| Formula | Space group | Theory | Remark | Result |
|---|---|---|---|---|
| HgZn4Te5 | P3m1 | LDA | - | reciprocal of the direction-averaged inverse hole effective mass 0.201 m_0 |
| GaAlB2P4 | Pm | GAM | - | reciprocal of the direction-averaged inverse hole effective mass 0.336 m_0 |
| MgCd4Te2S3 | Cm | GGA-PBEsol | - | reciprocal of the direction-averaged inverse hole effective mass 0.280 m_0; maximum zone-centre phonon frequency ω_max of the modelled cell 339.9 cm-1; mixing energy relative to MgCd4Te5 and MgCd4S5 in the Imm2 structure 33.21 meV per atom |
| KAlS2 (potassium aluminum sulfide) | I-42d | GGA-PBEsol | doubtful | reciprocal of the direction-averaged inverse hole effective mass 1.014 m_0 |